Calculations on an O vacancy near the interface of amorphous Al2O3 on bixbyite In2O3(001) (0.0 Å into the amorphous Al2O3 from interface 2) with TASK (remark: one site in one model; a metastable level in HSE06; a nearby site is lower; a lower state of another sort isn't counted; includes a wider rearrangement of the stack; a lower structure may be missing; the same calculation in HSE06 missed its lab check) yield a +2/+1 transition level above the VBM of bixbyite In₂O₃ of 2.35 eV.